First-principles data

Ti2TaS6 (P-31m) / r2SCAN+rVV10 / net magnetic moment μ: 0.00 μB/atom
Fe3Co2Ni9P7 (P-6), double counting: fixed, kelvin: 600 / PBEsol+DMFT at 600 K with a fixed double counting / share of the density of states projected onto magnetic ions at the poorer gap edge in dynamical mean-field theory (0 if there is no gap or a wide band sets it): 0.0 %
KMgBe3F9 (R3, no. 146) / DFT-r2SCAN / density: 2.20 g/cm3 / E_compound − E_competing phases: 12 meV per atom / cohesive energy: 5.11 eV per atom
tetrarooseveltite (BiAsO4) / DFT-PBE / formation energy: -1.28 eV per atom [experiment: BiAsO4 (phase not stated): formation enthalpy = -795.21 kJ/mol (298.15 K)]
KMn4Sb3 (P4/mmm, no. 123), transition: Néel / PBE force theorem / Curie–Weiss temperature from the magnetic force theorem: -1955 K / magnon bandwidth from the magnetic force theorem: 95 meV
LiMnO2 (I41/a), transition: Néel / r2SCAN+U fit to orders / Weiss constant from a fit to ordered spin states: -110 K / magnon band width W_mag (fit to spin configurations): 19 meV / magnon velocity vm by energy-mapping analysis: 5.3 km s⁻¹
KAuS2 (C2/m, no. 12) / DFT-r2SCAN / modulus of rigidity (G): 8 GPa / Young's modulus: 23 GPa
Tl2HgF4 (I4/mmm, no. 139) / r2SCAN+rVV10 / formation energy: -1.75 eV per atom